We ran DFT (r2SCAN) on A15 V₃Co (-2% uniaxial strain along [001]) and found that its calculated energy band gap is 0.0 eV. When W₈Pt intermetallic [I4/mmm, #139] is calculated with DFT (r2SCAN), the calculated energy band gap is 0.0 eV. When In4BP5 [R3m] (on the lattice of Ga4BP5) is calculated with HSE12 (remark: doubtful), the calculated energy band gap is 0.7 eV. When carbon dioxide (CO₂) [Pa3̄, #205] (+3% uniaxial strain along [110], other dimensions held) is calculated with DFT-LDA, the calculated energy band gap is 7.5 eV.